DFT results

Ir(111)-(2×2) with 0.25 ML of O in fcc sites, surface Ir atom (bonded to 9 Ir, and to Mo of the adsorbate; 1.3 Å below the adsorbate-free surface's top heavy atom) beside reacted MoCl5 (split into Cl4Mo (on Ir and O) and Cl (on Ir)), 0.98 nm⁻² coverage by r2SCAN+rVV10 (remark: other products may be lower) -> smallest bond length d(Ir–Ir) 2.60 Å, longest Ir-Ir bond distance 2.78 Å, Ir–Mo bond length to the adsorbate 2.53 Å